Formula & Space group & Functional & Result & measured \\
\hline
cubic Ti$_3$Sn & Pm$\bar{3}$m & PBE & density 6.02 g/cm^3; energy relative to competing phases 37 meV per atom; cohesive energy E$_c$ 5.02 eV atom⁻¹; DOS(E$_F$) 1.30 per eV per atom & Ti3Sn (P63/mmc): density = 6 g/cm³ \\
orthorhombic NaBeP & Pnma & r2SCAN & density 2.37 g/cm^3; energy relative to competing phases 133 meV per atom; cohesive energy E$_c$ 3.21 eV atom⁻¹ & - \\
orthorhombic Rb$_2$LiFeMo$_3$O$_{12}$ & Pnma & r²SCAN+U & density 3.89 g/cm^3; energy relative to competing phases 1 meV per atom & - \\
triclinic LiGeBO$_3$ & P$\bar{1}$ & r2SCAN & density 3.17 g/cm^3; energy relative to competing phases 51 meV per atom; cohesive energy E$_c$ 5.48 eV atom⁻¹ & - \\
orthorhombic Eu$_2$NiCuAs$_2$ & Imm2 & r2SCAN & density 7.82 g/cm^3; energy relative to competing phases 22 meV per atom; cohesive energy E$_c$ 4.06 eV atom⁻¹; DOS(E$_F$) 0.88 per eV per atom & - \\
cubic Sr$_4$Cu$_3$IrO$_{12}$ & Im$\bar{3}$m & r2SCAN & density 6.60 g/cm^3; energy relative to competing phases 117 meV per atom; cohesive energy E$_c$ 4.65 eV atom⁻¹; DOS(E$_F$) 0.54 per eV per atom & - \\
rhombohedral ScCrS$_3$ & R3c & r2SCAN & density 3.36 g/cm^3; energy relative to competing phases 74 meV per atom; cohesive energy E$_c$ 4.82 eV atom⁻¹ & - \\
CuTe2F & P21 & r²SCAN+rVV10 & density 6.08 g/cm^3; energy relative to competing phases 90 meV per atom; cohesive energy E$_c$ 3.16 eV atom⁻¹ & - \\